Calculated properties

With r2SCAN meta-GGA, we obtain for Ba2LaNbO6 (C2/m) (-2.4% biaxial strain in the (010) plane) a calculated direct gap Eg,dir of 3.735 eV.

With HSE06@PBE, we obtain for Mg2GeSiO6 (R3) a calculated direct gap Eg,dir of 6.646 eV.

With DFT-LDA, we obtain for SnPtS4 (P3m1) (-2.4% uniaxial strain along [11-20]) a calculated direct gap Eg,dir of 1.347 eV.

Calculations on w-aluminum nitride (at 10 GPa) with HSE06 hybrid DFT yield a calculated direct gap Eg,dir of 5.976 eV. Measurements on AlN (2H, P63mc) at ambient pressure find a band gap of 6.2 eV (direct).

Calculations on a sheet of GeP (+2.4% biaxial strain in its plane) with HSE06@PBE yield a calculated direct gap Eg,dir of 2.338 eV.

With DFT (PBEsol), we obtain for HfZrSi2O8 (I-4) (+2% uniaxial strain along [001], other dimensions held) a calculated direct gap Eg,dir of 4.513 eV.

Calculations on GeSi5N8 (I-4) with DFT (PBE) yield a calculated direct gap Eg,dir of 3.675 eV.

Calculations on AlB3N4 (P3m1) (-1% biaxial strain in the (11-20) plane) with GFN1-xTB (tight binding) yield a calculated direct gap Eg,dir of 1.382 eV.

Calculations on a 2D sheet of PtSSe (+1.2% biaxial strain in its plane) with HSE06@PBE yield a calculated direct gap Eg,dir of 2.261 eV.

With rSCAN, we obtain for cubic cesium silver indium chloride a calculated direct gap Eg,dir of 1.414 eV.

With HSE06@PBE, we obtain for phenacite-type germanium nitride (+2.4% uniaxial strain along [1-100]) a calculated direct gap Eg,dir of 3.457 eV.

With DFT-LDA, we obtain for Mg3Zn3Al4N8 (C2) (+3% uniaxial strain along [010]) a calculated direct gap Eg,dir of 2.090 eV.

Calculations on ZrSn3S8 (R-3m) (-3% uniaxial strain along [0001], other dimensions held) with HSE06@PBE yield a calculated direct gap Eg,dir of 1.472 eV.

Calculations on germanium carbide (F-43m) (on the lattice of SiC) with DFT-LDA yield a calculated direct gap Eg,dir of 4.881 eV.

Calculations on cubic perovskite CsCaCl3 (Pm-3m) (+3% biaxial strain in the (110) plane, other dimensions held) with DFT (PBEsol) yield a calculated direct gap Eg,dir of 5.123 eV.

With vdW-DF-cx, we obtain for CrSi2 (P6422) a calculated direct gap Eg,dir of 0.518 eV. When it is measured, the smallest direct gap is 0.67 eV (optical absorption).

Calculations on InGa2AlAs4 (Cm) (+1.5% uniaxial strain along [001]) with TASK yield a calculated direct gap Eg,dir of 1.740 eV.

Calculations on HfWO5 (Pmn21) (-1.5% uniaxial strain along [001]) with revTPSS yield a calculated direct gap Eg,dir of 0.928 eV.

With HSE06@PBE, we obtain for cubic perovskite potassium niobate (+1.5% biaxial strain in the (001) plane) (remark: doubtful: a single step from semilocal orbitals may not be sound here) a calculated direct gap Eg,dir of 3.986 eV.

Calculations on BaSi6N8 (Imm2) with HSE06@PBE yield a calculated direct gap Eg,dir of 4.952 eV.

Calculations on Y2ScGaAlN5 (Cm) (+1.5% uniaxial strain along [100]) with GLLB-SC yield a calculated direct gap Eg,dir of 2.985 eV.

Calculations on HfTi3N4Cl4 (Cmm2) with PBE+D3(BJ) yield a calculated direct gap Eg,dir of 0.810 eV.

With DFT (PBEsol), we obtain for Hf2TiO6 (P-3m1) (at 10 GPa) a calculated direct gap Eg,dir of 2.077 eV.

Calculations on willemite-II silicon nitride with DFT (PBE) yield a calculated direct gap Eg,dir of 4.277 eV. In the lab, Si3N4 (c (cubic), Fd-3m) shows a band gap of 4.8 eV.